Calculated properties

We ran RPBE on TaCoCr in P3m1 and found that its net moment is 1.08 μB per atom.